Simulation summary

AlCMg [R3̄m] by r2SCAN+rVV10 -> ε″ (interband, 0.5 eV) 6.4, ε″ (interband, 0.75 eV) 34, ε″ (interband, 1 eV) 24, ε″ (interband, 1.25 eV) 11, ε″ (interband, 1.5 eV) 7.8, ε″ (interband, 2 eV) 5.6
Ba2MgGa3Sn4 [P-4m2] by r2SCAN -> ε″ (interband, 3 eV) 17, ε″ (interband, 5 eV) 4.8
GeMn₃Sn₂ [P6/mmm] by r2SCAN -> ε″ (interband, 0.5 eV) 23, ε″ (interband, 0.75 eV) 29, ε″ (interband, 1 eV) 24, ε″ (interband, 1.25 eV) 23, ε″ (interband, 1.5 eV) 22, ε″ (interband, 2 eV) 21
Ag₃Ga₂Mg [Cmmm] by r2SCAN -> ε″ (interband, 3 eV) 8.9, ε″ (interband, 5 eV) 3.3
PdPt3Au [C2/m] by r2SCAN -> ε″ (interband, 3 eV) 9.2, ε″ (interband, 5 eV) 5.1
BLaPRh₃ [Cmcm] by r2SCAN -> ε″ (interband, 0.5 eV) 27, ε″ (interband, 0.75 eV) 33, ε″ (interband, 1 eV) 23, ε″ (interband, 1.25 eV) 22, ε″ (interband, 1.5 eV) 20, ε″ (interband, 2 eV) 18
Sc6IrAg5 [Immm] by r2SCAN -> ε″ (interband, 0.5 eV) 65, ε″ (interband, 0.75 eV) 23, ε″ (interband, 1 eV) 14, ε″ (interband, 1.25 eV) 11, ε″ (interband, 1.5 eV) 9.8, ε″ (interband, 2 eV) 8.1
In₃Sb₃Ti₁₀ [P6̄2m] by r2SCAN -> ε″ (interband, 0.5 eV) 50, ε″ (interband, 0.75 eV) 34, ε″ (interband, 1 eV) 33, ε″ (interband, 1.25 eV) 37, ε″ (interband, 1.5 eV) 29, ε″ (interband, 2 eV) 18
GaPt₄Sc₂Sn [Amm2] by r2SCAN -> ε″ (interband, 0.5 eV) 31, ε″ (interband, 0.75 eV) 23, ε″ (interband, 1 eV) 27, ε″ (interband, 1.25 eV) 28, ε″ (interband, 1.5 eV) 26, ε″ (interband, 2 eV) 20
Al₂NbNi₈Rh [P4/mmm] by r2SCAN -> ε″ (interband, 0.5 eV) 39, ε″ (interband, 0.75 eV) 49, ε″ (interband, 1 eV) 54, ε″ (interband, 1.25 eV) 59, ε″ (interband, 1.5 eV) 57, ε″ (interband, 2 eV) 33
AuLaPdRh [Pmmm] by r2SCAN -> ε″ (interband, 3 eV) 18, ε″ (interband, 5 eV) 9.1
GaMg₃Pd₂ [Fd3̄m] by r2SCAN -> ε″ (interband, 3 eV) 11, ε″ (interband, 5 eV) 3.7
CoGa₂Rh [P4/mmm] by r2SCAN -> ε″ (interband, 0.5 eV) 39, ε″ (interband, 0.75 eV) 29, ε″ (interband, 1 eV) 27, ε″ (interband, 1.25 eV) 25, ε″ (interband, 1.5 eV) 20, ε″ (interband, 2 eV) 16
ThPtIn [P-62m] by r2SCAN -> ε″ (interband, 3 eV) 12, ε″ (interband, 5 eV) 13
TaWMo6 [P4/mmm] by r2SCAN -> ε″ (interband, 0.5 eV) 63, ε″ (interband, 0.75 eV) 31, ε″ (interband, 1 eV) 30, ε″ (interband, 1.25 eV) 31, ε″ (interband, 1.5 eV) 34, ε″ (interband, 2 eV) 27
PdPtSn₂Sr [I4̄m2] by r2SCAN -> ε″ (interband, 3 eV) 8.5, ε″ (interband, 5 eV) 6.2
Al₄MgPd₃Y₂ [P4̄m2] by r2SCAN -> ε″ (interband, 0.5 eV) 92, ε″ (interband, 0.75 eV) 49, ε″ (interband, 1 eV) 28, ε″ (interband, 1.25 eV) 22, ε″ (interband, 1.5 eV) 14, ε″ (interband, 2 eV) 7.8
CaY2As2 [P4/mbm] by r2SCAN -> ε″ (interband, 3 eV) 7.7, ε″ (interband, 5 eV) 9.3
Al₄La₂Pt₃Si [P4̄m2] by r2SCAN -> ε″ (interband, 0.5 eV) 70, ε″ (interband, 0.75 eV) 50, ε″ (interband, 1 eV) 41, ε″ (interband, 1.25 eV) 23, ε″ (interband, 1.5 eV) 19, ε″ (interband, 2 eV) 17
SbSn₂Te [I4₁/amd] by r2SCAN+rVV10 -> ε″ (interband, 3 eV) 10, ε″ (interband, 5 eV) 2.6
AgCu₃Pd₃ [P6₃/m] by r2SCAN -> ε″ (interband, 3 eV) 11, ε″ (interband, 5 eV) 5.4
CP₂Ti₆ [C2/m] by r2SCAN -> ε″ (interband, 3 eV) 14, ε″ (interband, 5 eV) 9.1
Ag₂LaPd₅ [I4/mmm] by r2SCAN -> ε″ (interband, 3 eV) 12, ε″ (interband, 5 eV) 7.8
Ca₂In₂Ni [C2/m] by r2SCAN -> ε″ (interband, 0.5 eV) 65, ε″ (interband, 0.75 eV) 41, ε″ (interband, 1 eV) 24, ε″ (interband, 1.25 eV) 19, ε″ (interband, 1.5 eV) 20, ε″ (interband, 2 eV) 15